According to PBEsol, a (110)-oriented LaCeMg<sub>2</sub> surface (space group Fm-3m) (slab thickness = 5.4 Å) (remark: doubtful) has a total magnetic moment per atom of 0.2 μ_B/atom.
According to PBEsol, a (110)-oriented TiCrN<sub>2</sub> surface (space group P4/mmm) (slab thickness = 4.2 Å) has a total magnetic moment per atom of 0.5 μ_B/atom.
At the WC level, a (101)-oriented L10 PtCo surface (space group P4/mmm) (slab thickness = 13.1 Å) shows a total magnetic moment per atom of 1.1 μ_B/atom.
According to PBEsol, a (101) film of MnFe (about 8 Å thick ({111} on the underlying cubic axes), with Pt for the outermost Mn) (remark: doubtful: the cells may be in different spin or electronic states, so their differences needn't come from the stated change) has a total magnetic moment per atom of 0.5 μ_B/atom.
According to r2SCAN, TaFe3 (space group Fm-3m) has a total magnetic moment per atom of 1.5 μ_B/atom.
At the r²SCAN+rVV10 level, an atomically thin sheet of MnCdCl<sub>4</sub> (space group P2/m) (thickness 1 layer) shows a total magnetic moment per atom of 0.8 μ_B/atom.
At the r2SCAN level, a (110)-oriented PdCoMn<sub>2</sub> surface (space group P4/mmm) (slab thickness = 8.3 Å) shows a total magnetic moment per atom of 2.4 μ_B/atom.
At the PBEsol level, PdCo<sub>2</sub> (space group P-3m1) shows a total magnetic moment per atom of 1.2 μ_B/atom.